When Mn2AgAl3 [P4/mmm] is calculated with PBEsol+DMFT, the largest lasting moment of a d shell in the paramagnet is 2.451 μB and the largest instantaneous moment of a d shell is 2.894 μB.

When TiMnIrSn [#216] is calculated with PBEsol+DMFT, the largest lasting moment of a d shell in the paramagnet is 0.272 μB and the largest instantaneous moment of a d shell is 1.877 μB.

When Cr$_2$ZrS$_4$(001) [#12] (5.4 Å film) is calculated with PBEsol+DMFT, the largest lasting moment of a d shell in the paramagnet is 2.691 μB and the largest instantaneous moment of a d shell is 3.084 μB.

We ran PBEsol+DMFT on L21 TiCo$_2$Si(110) (6.0 Å film) and found that its largest lasting moment of a d shell in the paramagnet is 0.254 μB, its largest instantaneous moment of a d shell is 1.593 μB and its mass enhancement of the quasiparticles is 1.397.

We ran PBEsol+DMFT on ilmenite-type ZnTiO$_3$ and found that its largest lasting moment of a d shell in the paramagnet is 0.000 μB and its largest instantaneous moment of a d shell is 1.172 μB.

When a substitutional La impurity at the Mo site in 2H-MoS$_2$ [#194] (1 in 8) is calculated with PBEsol+DMFT, the largest lasting moment of a d shell in the paramagnet is 0.436 μB and the largest instantaneous moment of a d shell is 1.787 μB.

We ran PBEsol+DMFT on LiTaRuSi(110) [#216] (6.4 Å film) and found that its largest lasting moment of a d shell in the paramagnet is 0.104 μB, its largest instantaneous moment of a d shell is 1.474 μB and its mass enhancement of the quasiparticles is 1.042.

We ran PBEsol+DMFT on BaMnS$_2$O$_8$ [#150] and found that its largest lasting moment of a d shell in the paramagnet is 4.861 μB and its largest instantaneous moment of a d shell is 4.875 μB.

When a neutral Ti vacancy in TiNbCo5Al [P4/mmm] (32-atom cell) is calculated with PBEsol+DMFT, the largest lasting moment of a d shell in the paramagnet is 0.564 μB and the largest instantaneous moment of a d shell is 1.742 μB.

When a substitutional In impurity at the Fe site in MnFe$_2$Si [#225] (12.5% In) is calculated with PBEsol+DMFT, the largest lasting moment of a d shell in the paramagnet is 2.884 μB and the largest instantaneous moment of a d shell is 3.173 μB.

We ran PBEsol+DMFT on TiAu$_4$ [#87] and found that its largest lasting moment of a d shell in the paramagnet is 0.357 μB, its largest instantaneous moment of a d shell is 1.686 μB and its mass enhancement of the quasiparticles is 1.300.

When Cd substituting for Ag (next to 6 Ag and 6 Co) in Co5Ag2Cu [P3m1] (25% Cd) is calculated with PBEsol+DMFT, the largest lasting moment of a d shell in the paramagnet is 1.397 μB and the largest instantaneous moment of a d shell is 1.791 μB.

When a substitutional Zr impurity at the Ti site (15-fold site) in Ti$_3$PtO [#140] (16.7% Zr) is calculated with PBEsol+DMFT, the largest lasting moment of a d shell in the paramagnet is 0.323 μB and the largest instantaneous moment of a d shell is 1.622 μB.

When a neutral Pt-on-Sc antisite in Sc2CrPt9 [P4/mmm] (24-atom cell) is calculated with PBEsol+DMFT, the largest lasting moment of a d shell in the paramagnet is 4.069 μB and the largest instantaneous moment of a d shell is 4.196 μB.

When Mg$_2$Mo$_3$O$_8$ [#186] is calculated with PBEsol+DMFT (remark: doubtful: a label or description may not fit the structure that was computed), the largest lasting moment of a d shell in the paramagnet is 0.038 μB and the largest instantaneous moment of a d shell is 1.578 μB.

We ran PBEsol+DMFT on a neutral vacant Al site in RuCoAl [#216] (24-atom cell) and found that its largest lasting moment of a d shell in the paramagnet is 1.063 μB and its largest instantaneous moment of a d shell is 1.745 μB.

When a substitutional Cr impurity at the Ag site in 3R-AgInO$_2$ (7.69% Cr) is calculated with PBEsol+DMFT, the largest lasting moment of a d shell in the paramagnet is 4.710 μB and the largest instantaneous moment of a d shell is 4.742 μB.

We ran PBEsol+DMFT on Mg$_3$MnO$_4$(100) [#139] (6.4 Å film) (remark: not the ground state) and found that its largest lasting moment of a d shell in the paramagnet is 4.844 μB and its largest instantaneous moment of a d shell is 4.859 μB.

When a neutral vacant Y site in Y$_4$FeGa$_{12}$ [#229] (34-atom cell) is calculated with PBEsol+DMFT, the largest lasting moment of a d shell in the paramagnet is 1.276 μB and the largest instantaneous moment of a d shell is 2.060 μB.

We ran PBEsol+DMFT on CoCrP$_2$(001) [#11] (5.8 Å film) and found that its largest lasting moment of a d shell in the paramagnet is 1.647 μB and its largest instantaneous moment of a d shell is 2.507 μB.

We ran PBEsol+DMFT on a thin film exposing the (10$\bar{1}$0) face of VIrGa (about 12 Å thick (on the ordered crystal's own axes), with Al for the outermost Ga) and found that its largest lasting moment of a d shell in the paramagnet is 0.945 μB, its largest instantaneous moment of a d shell is 2.144 μB and its mass enhancement of the quasiparticles is 1.483.

We ran PBEsol+DMFT on MgCr$_2$Te$_4$ [#227] and found that its largest lasting moment of a d shell in the paramagnet is 3.434 μB and its largest instantaneous moment of a d shell is 3.624 μB.

When FeCo2Ni2 [R-3m] is calculated with PBEsol+DMFT, the largest lasting moment of a d shell in the paramagnet is 1.929 μB and the largest instantaneous moment of a d shell is 2.441 μB.

We ran PBEsol+DMFT on a substitutional Mn impurity at the Li site (site 1 of 3) in Li$_7$TaO$_6$ [#146] (1 in 14) and found that its largest lasting moment of a d shell in the paramagnet is 4.838 μB and its largest instantaneous moment of a d shell is 4.855 μB.

We ran PBEsol+DMFT on a neutral vacant S site (site 2 of 3) in La$_3$CrAlS$_7$ [#173] (24-atom cell) and found that its largest lasting moment of a d shell in the paramagnet is 4.509 μB and its largest instantaneous moment of a d shell is 4.568 μB.

We ran PBEsol+DMFT on TiCo$_6$Si$_6$ [#191] and found that its largest lasting moment of a d shell in the paramagnet is 0.423 μB, its largest instantaneous moment of a d shell is 1.643 μB and its mass enhancement of the quasiparticles is 1.374.

We ran PBEsol+DMFT on NbWPd$_2$Si$_2$(010) [#11] (3.7 Å film) and found that its largest lasting moment of a d shell in the paramagnet is 0.197 μB, its largest instantaneous moment of a d shell is 1.769 μB and its mass enhancement of the quasiparticles is 1.080.

We ran PBEsol+DMFT on a neutral Ga antisite on the Fe site in CrFe$_2$GaC [#123] (30-atom cell) and found that its largest lasting moment of a d shell in the paramagnet is 1.244 μB and its largest instantaneous moment of a d shell is 2.308 μB.

We ran PBEsol+DMFT on SrNi$_2$ZnF$_8$(100) [#65] (10.2 Å film) and found that its largest lasting moment of a d shell in the paramagnet is 1.944 μB and its largest instantaneous moment of a d shell is 1.959 μB.

When VW$_3$ [#71] is calculated with PBEsol+DMFT, the largest lasting moment of a d shell in the paramagnet is 0.103 μB, the largest instantaneous moment of a d shell is 1.785 μB and the mass enhancement of the quasiparticles is 1.067.

When a neutral vacant Ge site in Ru$_2$GeSn [#123] (32-atom cell) is calculated with PBEsol+DMFT, the largest lasting moment of a d shell in the paramagnet is 0.067 μB and the largest instantaneous moment of a d shell is 1.445 μB.

When a (110) film of WIr (about 8 Å thick ({100} on the underlying cubic axes), with Co for the outermost Ir) is calculated with PBEsol+DMFT, the largest lasting moment of a d shell in the paramagnet is 0.470 μB, the largest instantaneous moment of a d shell is 1.528 μB and the mass enhancement of the quasiparticles is 1.435.